Computed values

compound	system	method	remark	result
NH3-assisted hydrolysis of the Si–O bond in Si(CH3)(OH)2-OSiH3 (a low-k organosilicate cluster model) in aqueous solution	3 further explicit waters, etchant at 1 mol/L, associative path	PBE0-D3(BJ)/SMD//B3LYP-D4	this method missed its lab check; the change with temperature is unreliable	log10 of the Eyring rate constant per bond (s⁻¹) at 80 °C and 1 M etchant 1.2
aqueous Si-O scission with NH2O⁻ as the etching species (Si(OSiH3)2F-OSiH3 cluster for SiO2)	3 further explicit waters, etchant at 1 mol/L, associative path	r2SCAN-D4/SMD//B3LYP-D4	this method missed its lab check; the change with temperature is unreliable	log10 of the Eyring rate constant per bond (s⁻¹) at 80 °C and 1 M etchant 5.0
aqueous cleavage of the Si-H bond of Si(OSiH3)(SiH3)(OH)-H (a cluster model of silicon with oxygen) by HF	3 further explicit waters, etchant at 1 mol/L, associative path	r2SCAN-D4/SMD//B3LYP-D4	this method missed its lab check; the change with temperature is unreliable	log10 of the Eyring rate constant per bond (s⁻¹) at 80 °C and 1 M etchant 4.1
Si–O bond cleavage in Si(OH)2F-OSiH3 (a cluster model of SiO2) by H2SO4 in aqueous solution	3 further explicit waters, etchant at 1 mol/L, its parts already together, associative path	PBE0-D3(BJ)/SMD//B3LYP-D4	this method missed its lab check; the change with temperature is unreliable	decadic logarithm of the Eyring–Polanyi rate per bond in s⁻¹ at 80 °C with the pre-formed etchant complex at 1 mol dm⁻³ 0.7; decadic logarithm of the Eyring–Polanyi rate per bond in s⁻¹ at 160 °C with the pre-formed etchant complex at 1 mol dm⁻³ 1.0
aqueous cleavage of the Si-O bond of Si(OH)2-O in the ring Si(OH)2O(SiH2O)2 (a cluster model of strained SiO2) by HF with H3O⁺	3 further explicit waters, etchant at 1 mol/L, its parts already together, associative path	r2SCAN-D4/SMD//B3LYP-D4	this method missed its lab check; the change with temperature is unreliable	decadic logarithm of the Eyring–Polanyi rate per bond in s⁻¹ at 80 °C with the pre-formed etchant complex at 1 mol dm⁻³ 2.2
wet-etch step in which aqueous OH⁻ breaks the Si-H bond of the silicon model cluster SiH(SiH3)2-H	1 further explicit water, etchant at 1 mol/L, associative path	ωB97M-V/C-PCM//B3LYP-D4	this method missed its lab check; the change with temperature is unreliable; with so few waters the separated reactants lie too high, so the etchant seems too reactive	log10 of the Eyring rate constant per bond (s⁻¹) at 80 °C and 1 M etchant 7.1
the aqueous cleavage of the Si-C bond of Si(OH)3-CH2SiH3 (a cluster model of SiC or SiCO) by OH⁻	1 further explicit water, etchant at 1 mol/L, associative path	ωB97M-V/C-PCM//B3LYP-D4	this method missed its lab check; the change with temperature is unreliable; with so few waters the separated reactants lie too high, so the etchant seems too reactive	log10 of the Eyring rate constant per bond (s⁻¹) at 80 °C and 1 M etchant 1.2
Si(CH3)(OH)2–OH + HF (aqueous Si–O cleavage, low-k organosilicate cluster model)	3 further explicit waters, etchant at 1 mol/L, associative path	DLPNO-CCSD(T)/CBS//B3LYP-D4 plus ωB97M-V/SMD solvation	this method missed its lab check; the change with temperature is unreliable	log10 of the Eyring rate constant per bond (s⁻¹) at 80 °C and 1 M etchant -0.7
aqueous In-O scission with Cl⁻ as the etching species (In(OH)2(H2O)-OIn(OH)2(H2O) cluster for In2O3)	3 further explicit waters, etchant at 1 mol/L, a path on which the metal first binds the new group	ωB97M-V/C-PCM//B3LYP-D4	this method missed its lab check; the change with temperature is unreliable; the metal has fewer neighbors than in many solids, so may react far more easily than its film; the metal may hold too few waters; ωB97M-V's barriers on metals are below measured ones; forms with a further bridge, which can be much lower, were left out	log10 of the Eyring rate constant per bond (s⁻¹) at 80 °C and 1 M etchant 4.6
Ge–O bond cleavage in Ge(OH)3-OSiH3 (a cluster model of SiGe oxide) by HF and H3O⁺ in aqueous solution	3 further explicit waters, etchant at 1 mol/L, its parts already together, associative path	DLPNO-CCSD(T)/CBS//B3LYP-D4 plus ωB97M-V/SMD solvation	this method missed its lab check; the change with temperature is unreliable	decadic logarithm of the Eyring–Polanyi rate per bond in s⁻¹ at 80 °C with the pre-formed etchant complex at 1 mol dm⁻³ 4.0
silicon nitride wet-etch step in which aqueous HF with acetic acid breaks the Si-N bond of the model cluster Si(OH)3-NHSiH3	3 further explicit waters, etchant at 1 mol/L, its parts already together, associative path	ωB97M-V/C-PCM//B3LYP-D4	this method missed its lab check; the change with temperature is unreliable; ωB97M-V's Si-N barriers are far below those from measured etch rates	decadic logarithm of the Eyring–Polanyi rate per bond in s⁻¹ at 80 °C with the pre-formed etchant complex at 1 mol dm⁻³ 5.7
aqueous cleavage of the Si-C bond of Si(OH)3-CH2Cl (a cluster model of a low-k film, as made or after a plasma) by F⁻	3 further explicit waters, etchant at 1 mol/L, associative path	DLPNO-CCSD(T)/CBS//B3LYP-D4 plus ωB97M-V/SMD solvation	this method missed its lab check; the change with temperature is unreliable	log10 of the Eyring rate constant per bond (s⁻¹) at 80 °C and 1 M etchant -7.0
Sn(OH)3–OSn(OH)3 + H2O (aqueous Sn–O cleavage assisted by NH3, SnO2 cluster model)	3 further explicit waters, etchant at 1 mol/L, hydrolysis	PBE0-D3(BJ)/SMD//B3LYP-D4	this method missed its lab check; the change with temperature is unreliable; the metal has fewer neighbors than in many solids, so may react far more easily than its film; the metal may hold too few waters; ωB97M-V's barriers on metals are below measured ones; forms with a further bridge, which can be much lower, were left out	log10 of the Eyring rate constant per bond (s⁻¹) at 80 °C and 1 M etchant 7.5
acid hydrolysis of the Si–O bond in the low-k organosilicate cluster model Si(CH3)(OH)2-OSiH3 by aqueous H3O⁺	3 further explicit waters, etchant at 1 mol/L, associative path	DLPNO-CCSD(T)/CBS//B3LYP-D4 plus ωB97M-V/SMD solvation	this method missed its lab check; the change with temperature is unreliable; probably too high, as the hydronium must stay beside the bond	log10 of the Eyring rate constant per bond (s⁻¹) at 80 °C and 1 M etchant -2.7; log10 of the Eyring rate constant per bond (s⁻¹) at 160 °C and 1 M etchant -1.6
the aqueous cleavage of the Si-As bond of SiH2(OH)-AsH2 (a cluster model of arsenic-doped silicon) by HF	3 further explicit waters, etchant at 1 mol/L, associative path	PBE0-D3(BJ)/SMD//B3LYP-D4	this method missed its lab check; the change with temperature is unreliable	log10 of the Eyring rate constant per bond (s⁻¹) at 80 °C and 1 M etchant 3.2
reaction Ga(OH)2(H2O)-OGa(OH)2(H2O) + HO2⁻ (aq, Ga-O cleavage, anion O-O bond kept, Ga2O3 cluster model)	3 further explicit waters, etchant at 1 mol/L, a path on which the metal first binds the new group	PBE0-D3(BJ)/SMD//B3LYP-D4	this method missed its lab check; the change with temperature is unreliable; the metal has fewer neighbors than in many solids, so may react far more easily than its film; the metal may hold too few waters; ωB97M-V's barriers on metals are below measured ones; forms with a further bridge, which can be much lower, were left out	log10 of the Eyring rate constant per bond (s⁻¹) at 80 °C and 1 M etchant 5.8
aqueous cleavage of the In-N bond of [In(OH)3-NH2]⁻ (a cluster model of InN in an alkali) by acid hydrolysis with H3O⁺	3 further explicit waters, etchant at 1 mol/L, hydrolysis	LC-ωPBE-D3(BJ)/SMD//B3LYP-D4	this method missed its lab check; the change with temperature is unreliable; the metal has fewer neighbors than in many solids, so may react far more easily than its film; the metal may hold too few waters; ωB97M-V's barriers on metals are below measured ones	log10 of the Eyring rate constant per bond (s⁻¹) at 80 °C and 1 M etchant 6.3; log10 of the Eyring rate constant per bond (s⁻¹) at 160 °C and 1 M etchant 7.5
acid-mediated (H3O⁺) hydrolytic rupture of the Si–O bond in the oxidized-SiGe model compound Si(OH)3-OGe(OH)3 in water	3 further explicit waters, etchant at 1 mol/L, associative path	r2SCAN-D4/SMD//B3LYP-D4	this method missed its lab check; the change with temperature is unreliable; probably too high, as the hydronium must stay beside the bond	log10 of the Eyring rate constant per bond (s⁻¹) at 80 °C and 1 M etchant -0.8; log10 of the Eyring rate constant per bond (s⁻¹) at 160 °C and 1 M etchant -0.5
the aqueous cleavage of the Si-N bond of Si(OSiH3)3-NHSiH3 (a cluster model of silicon oxynitride) by F⁻	3 further explicit waters, etchant at 1 mol/L, associative path	PBE0-D3(BJ)/SMD//B3LYP-D4	this method missed its lab check; the change with temperature is unreliable; ωB97M-V's Si-N barriers are far below those from measured etch rates	log10 of the Eyring rate constant per bond (s⁻¹) at 80 °C and 1 M etchant -0.7
In–N bond cleavage in In(OH)2(H2O)-NH2 (a cluster model of InN) by HBr in aqueous solution	3 further explicit waters, etchant at 1 mol/L, its parts already together, a path on which the metal first binds the new group	r2SCAN-D4/SMD//B3LYP-D4	this method missed its lab check; the change with temperature is unreliable; the metal has fewer neighbors than in many solids, so may react far more easily than its film; the metal may hold too few waters; ωB97M-V's barriers on metals are below measured ones	decadic logarithm of the Eyring–Polanyi rate per bond in s⁻¹ at 80 °C with the pre-formed etchant complex at 1 mol dm⁻³ 7.1
oxidation of the Si-Si bond in the silicon cluster model Si(SiH3)2(OH)-SiH3 by H2O2 in aqueous solution	3 further explicit waters, etchant at 1 mol/L, multistep oxidation	r2SCAN-D4/SMD//B3LYP-D4	this method missed its lab check; the change with temperature is unreliable	log10 of the Eyring rate constant per bond (s⁻¹) at 80 °C and 1 M etchant 1.3
the aqueous cleavage of the Ga-P bond of Ga(OH)2(H2O)-PH2 (a cluster model of GaP) by acid hydrolysis with H3O⁺	4 further explicit waters, etchant at 1 mol/L, hydrolysis	PBE0-D3(BJ)/SMD//B3LYP-D4	this method missed its lab check; the change with temperature is unreliable; the metal has fewer neighbors than in many solids, so may react far more easily than its film; the metal may hold too few waters; ωB97M-V's barriers on metals are below measured ones	log10 of the Eyring rate constant per bond (s⁻¹) at 80 °C and 1 M etchant 4.3; log10 of the Eyring rate constant per bond (s⁻¹) at 160 °C and 1 M etchant 5.9
the aqueous cleavage of the Ga-O bond of GaF2(H2O)-OGa(OH)2(H2O) (a cluster model of Ga2O3) by HF	3 further explicit waters, etchant at 1 mol/L, a path on which the metal first binds the new group	r2SCAN-D4/SMD//B3LYP-D4	this method missed its lab check; the change with temperature is unreliable; the metal has fewer neighbors than in many solids, so may react far more easily than its film; the metal may hold too few waters; ωB97M-V's barriers on metals are below measured ones; forms with a further bridge, which can be much lower, were left out	log10 of the Eyring rate constant per bond (s⁻¹) at 80 °C and 1 M etchant 9.9
oxidation of the Si-Si bond in the silicon cluster model Si(SiH3)(OH)2-SiH3 by aqueous H2O2/HCl	3 further explicit waters, etchant at 1 mol/L, its parts already together, multistep oxidation	r2SCAN-D4/SMD//B3LYP-D4	this method missed its lab check; the change with temperature is unreliable	decadic logarithm of the Eyring–Polanyi rate per bond in s⁻¹ at 80 °C with the pre-formed etchant complex at 1 mol dm⁻³ 3.9
aqueous cleavage of the Si-F bond of SiF3-F by HO2⁻ (keeping its O-O bond)	3 further explicit waters, etchant at 1 mol/L, associative path	PBE0-D3(BJ)/SMD//B3LYP-D4	this method missed its lab check; the change with temperature is unreliable	log10 of the Eyring rate constant per bond (s⁻¹) at 80 °C and 1 M etchant 2.6
HF2⁻-induced Ge–O bond breaking in the oxidized-SiGe model compound Ge(OH)3-OSi(OH)3 in water	3 further explicit waters, etchant at 1 mol/L, associative path	PBE0-D3(BJ)/SMD//B3LYP-D4	this method missed its lab check; the change with temperature is unreliable	log10 of the Eyring rate constant per bond (s⁻¹) at 80 °C and 1 M etchant 8.0
cleavage of the Si–O bond of Si(OH)2F-OH by F⁻ in water	3 further explicit waters, etchant at 1 mol/L, associative path	r2SCAN-D4/SMD//B3LYP-D4	this method missed its lab check; the change with temperature is unreliable	log10 of the Eyring rate constant per bond (s⁻¹) at 80 °C and 1 M etchant 2.2
the aqueous cleavage of the Si-Si bond of Si(SiH3)2F-SiH3 (a cluster model of silicon) by HF	3 further explicit waters, etchant at 1 mol/L, associative path	ωB97M-V/C-PCM//B3LYP-D4	this method missed its lab check; the change with temperature is unreliable; the vibrations don't confirm a saddle	log10 of the Eyring rate constant per bond (s⁻¹) at 80 °C and 1 M etchant -3.2
GeH(OH)2-SiH3 + H2O2 reaction in water (Ge–Si bond oxidation, cluster model of SiGe)	3 further explicit waters, etchant at 1 mol/L, multistep oxidation	LC-ωPBE-D3(BJ)/SMD//B3LYP-D4	this method missed its lab check; the change with temperature is unreliable; ωB97M-V's barriers for Ge and SiGe are far above those from measured etch rates	log10 of the Eyring rate constant per bond (s⁻¹) at 80 °C and 1 M etchant -6.1
wet-etch step in which HF(aq) and H3O⁺(aq) together cleave the B-O bond of B(OH)2-OSi(OH)3 (model cluster for borosilicate glass)	3 further explicit waters, etchant at 1 mol/L, its parts already together, associative path	PBE0-D3(BJ)/SMD//B3LYP-D4	this method missed its lab check; the change with temperature is unreliable	decadic logarithm of the Eyring–Polanyi rate per bond in s⁻¹ at 80 °C with the pre-formed etchant complex at 1 mol dm⁻³ 4.4
the aqueous oxidation of the Ge-H bond of Ge(SiH3)F2-H (a cluster model of SiGe) by peracetic acid	3 further explicit waters, etchant at 1 mol/L, multistep oxidation	r2SCAN-D4/SMD//B3LYP-D4	this method missed its lab check; the change with temperature is unreliable; ωB97M-V's barriers for Ge and SiGe are far above those from measured etch rates	log10 of the Eyring rate constant per bond (s⁻¹) at 80 °C and 1 M etchant -0.4
aqueous cleavage of the Si-H bond of Si(OSiH3)(SiH3)2-H (a cluster model of silicon's native oxide) by water	3 further explicit waters, in pure water, associative path	r2SCAN-D4/SMD//B3LYP-D4	this method missed its lab check; the change with temperature is unreliable	log10(k_Eyring/s⁻¹) per bond at 80 °C in pure water -0.8; log10(k_Eyring/s⁻¹) per bond at 160 °C in pure water 0.1